Computed values

A neutral Br-on-Pd antisite in Tl2PdBr4 (P4/mmm) (28-atom cell, from the pure elements) was studied in HSE06, where its formation energy equals 2.91 eV.

A neutral Ga self-interstitial in monoclinic Ga6PAs4Sb (Cm, monoclinic) (36-atom supercell, elemental reference states) was studied in HSE06 (remark: doubtful: it includes the strain energy of another functional's geometry), where its formation energy equals 2.75 eV.